{"formula": "Y4N2STe2", "sg": "C2/m", "case": "(110) surface, 11.1 Å film", "xc": "r2SCAN meta-GGA", "surface energy [J m⁻²]": 0.78}
{"formula": "ordered PbSe₀.₅Te₀.₅ (112̄0) surface", "sg": "R3m", "case": "8.7-Å-thick slab", "xc": "HSEsol", "electron affinity χ [eV]": 3.31}
{"formula": "Al1 As3 B1 Ga1 (100) surface", "sg": "Imm2", "case": "3.8-Å-thick slab", "xc": "HISS", "electron affinity χ [eV]": 3.46}
{"formula": "niobium disulfide", "sg": "Cmcm", "xc": "r2SCAN+D3(BJ)", "cell volume per atom [A^3/atom]": 19.1}
{"formula": "As2 O1 S2", "sg": "P1", "case": "sheet, layer count 1", "xc": "SevenNet-0+D3(BJ) (machine-learned potential)", "heat of formation [eV atom⁻¹]": -0.41}
{"formula": "Ca1 H6 Ir1 Na1", "sg": "F4̄3m", "case": "neutral H self-interstitial, 72-atom simulation cell, with respect to the elemental phases", "xc": "r2SCAN+D3(BJ)", "remark": "doubtful: it includes the strain energy of another functional's geometry", "defect formation enthalpy ΔH_f [eV]": 2.31}
{"formula": "Co2PtNi2Al5", "sg": "P4mm", "case": "neutral Pt-on-Al antisite (next to 5 Al, 4 Ni and 4 Pt), 40-atom cell", "xc": "LAK", "density of states within about 0.4 eV of the Fermi energy [states/eV per atom]": 0.457}
{"formula": "Ir2 Pd1 Y4 (101̄1) surface", "sg": "R3̄m", "case": "4.1-Å-thick slab", "xc": "PET-OMat-S (machine-learned potential)", "surface energy [J m⁻²]": 0.99}
{"formula": "BaCaTe4", "sg": "P4/nbm", "xc": "HSE06 hybrid DFT", "length of lattice vector a [Å]": 7.015, "lattice parameter c [Å]": 8.539, "calculated density [g/cm^3]": 5.435, "mean NN distance [Å]": 3.001, "minimum distance between any two atoms [Å]": 2.775}
{"formula": "Zr3Co2Cu3", "sg": "P-62m", "xc": "HSEsol", "density of states within about 0.2 eV of the Fermi energy [states/eV per atom]": 0.676}
{"formula": "As1 Ga4 In2 N5", "sg": "P3", "case": "neutral In-site vacancy (4-fold site), 36 atoms per supercell", "xc": "HSE06 hybrid DFT", "remark": "doubtful", "calculated widest gap in the density of states around E_F [eV]": 0.586}
{"formula": "Br1 Cl1 Cs2 F2", "sg": "I4mm", "case": "neutral Cs-site vacancy (site 2 of 2), 30-atom simulation cell, with respect to the elemental phases", "xc": "r2SCAN meta-GGA", "defect formation enthalpy ΔH_f [eV]": 5.91}
{"formula": "Al1 Ni5 (001) surface", "sg": "Pmmn", "case": "9.9-Å-thick slab", "xc": "GGA-PBEsol", "total magnetic moment per atom [Bohr magnetons per atom]": 0.26}
{"formula": "Cd1 Pb2 S5 Sn2 (112̄0) surface", "sg": "R3̄m", "case": "6.1-Å-thick slab", "xc": "r2SCAN meta-GGA", "mean NN distance [Å]": 2.574, "geometric slab thickness excluding atomic radii [Å]": 4.155, "minimum distance between any two atoms [Å]": 2.372}
{"formula": "Bi1 In1 Sn3 (001) surface", "sg": "P2₁/m", "case": "8.7-Å-thick slab", "xc": "DFT-LDA", "work function φ [eV]": 4.49}
{"formula": "Mg1 Sc1 Y1", "sg": "P4/nmm", "xc": "r2SCAN meta-GGA", "density of states within about 0.2 eV of the Fermi energy [states/eV per atom]": 1.207}